Formula	Space group	System	Method	Remark	Result
pyrochlore-type scandium pyrosilicate	-	electrons as charge carriers	r²SCAN with spin–orbit coupling	-	S at carrier concentration 1e+18 cm⁻³ and T = 900 K -920 μV/K; S at carrier concentration 1e+19 cm⁻³ and T = 900 K -722 μV/K; S at carrier concentration 1e+20 cm⁻³ and T = 900 K -523 μV/K; S at carrier concentration 1e+21 cm⁻³ and T = 900 K -325 μV/K
LiCl·H2O	#63	electrons as charge carriers	HSE06 with spin–orbit coupling	-	S at carrier concentration 1e+18 cm⁻³ and T = 900 K -539 μV/K; S at carrier concentration 1e+19 cm⁻³ and T = 900 K -343 μV/K; S at carrier concentration 1e+20 cm⁻³ and T = 900 K -160 μV/K
C4H8Li2O8	#2	holes	HSE06 with spin–orbit coupling	-	S at carrier concentration 1e+18 cm⁻³ and T = 900 K 783 μV/K; S at carrier concentration 1e+19 cm⁻³ and T = 900 K 584 μV/K; S at carrier concentration 1e+20 cm⁻³ and T = 900 K 386 μV/K; S at carrier concentration 1e+21 cm⁻³ and T = 900 K 181 μV/K
Ga2Mg3S6	#146	holes	HSE06 with spin–orbit coupling	-	S at carrier concentration 1e+18 cm⁻³ and T = 900 K 744 μV/K; S at carrier concentration 1e+19 cm⁻³ and T = 900 K 546 μV/K; S at carrier concentration 1e+20 cm⁻³ and T = 900 K 348 μV/K; S at carrier concentration 1e+21 cm⁻³ and T = 900 K 147 μV/K
CaSiTeO6	#149	electrons as charge carriers	HSE06 with spin–orbit coupling	-	S at carrier concentration 1e+18 cm⁻³ and T = 900 K -566 μV/K; S at carrier concentration 1e+19 cm⁻³ and T = 900 K -369 μV/K; S at carrier concentration 1e+20 cm⁻³ and T = 900 K -184 μV/K; S at carrier concentration 1e+21 cm⁻³ and T = 900 K -56 μV/K
HgCd2Te2Se	Cmc21	electrons	r²SCAN with spin–orbit coupling	The undoped crystal's own electrons and holes change the coefficient by 10 μV/K or more up to 10¹⁸ per cm³ at 900 K, and the second set's often at heavier doping and lower temperature too. Those values hang on the gap, and on giving electrons and holes the same relaxation time. r2SCAN usually makes a gap too narrow. HSE06 gives these bands a gap of 0.78 eV	S at carrier concentration 1e+18 cm⁻³ and T = 900 K -226 μV/K; S at carrier concentration 1e+19 cm⁻³ and T = 900 K -135 μV/K
Na2BO4H4Cl	#129	electrons as charge carriers	r²SCAN with spin–orbit coupling	-	S at carrier concentration 1e+18 cm⁻³ and T = 900 K -547 μV/K; S at carrier concentration 1e+19 cm⁻³ and T = 900 K -350 μV/K; S at carrier concentration 1e+20 cm⁻³ and T = 900 K -166 μV/K
monoclinic indium(II) selenide	-	holes	HSE06 with spin–orbit coupling	-	S at carrier concentration 1e+18 cm⁻³ and T = 900 K 612 μV/K; S at carrier concentration 1e+19 cm⁻³ and T = 900 K 415 μV/K; S at carrier concentration 1e+20 cm⁻³ and T = 900 K 230 μV/K; S at carrier concentration 1e+21 cm⁻³ and T = 900 K 93 μV/K
Mg2OSe	#59	holes	r²SCAN with spin–orbit coupling	-	S at carrier concentration 1e+18 cm⁻³ and T = 900 K 703 μV/K; S at carrier concentration 1e+19 cm⁻³ and T = 900 K 505 μV/K; S at carrier concentration 1e+20 cm⁻³ and T = 900 K 306 μV/K; S at carrier concentration 1e+21 cm⁻³ and T = 900 K 109 μV/K
LaAsO4	I41/a	electrons	r²SCAN with spin–orbit coupling	-	S at carrier concentration 1e+18 cm⁻³ and T = 900 K -791 μV/K; S at carrier concentration 1e+19 cm⁻³ and T = 900 K -593 μV/K; S at carrier concentration 1e+20 cm⁻³ and T = 900 K -395 μV/K; S at carrier concentration 1e+21 cm⁻³ and T = 900 K -200 μV/K
Sr2CaB2O6	#12	holes	r²SCAN with spin–orbit coupling	-	S at carrier concentration 1e+18 cm⁻³ and T = 900 K 768 μV/K; S at carrier concentration 1e+19 cm⁻³ and T = 900 K 569 μV/K; S at carrier concentration 1e+20 cm⁻³ and T = 900 K 372 μV/K; S at carrier concentration 1e+21 cm⁻³ and T = 900 K 182 μV/K
lithium hexathiohypodiphosphate	#164	holes	HSE06 with spin–orbit coupling	-	S at carrier concentration 1e+18 cm⁻³ and T = 900 K 673 μV/K; S at carrier concentration 1e+19 cm⁻³ and T = 900 K 475 μV/K; S at carrier concentration 1e+20 cm⁻³ and T = 900 K 280 μV/K; S at carrier concentration 1e+21 cm⁻³ and T = 900 K 106 μV/K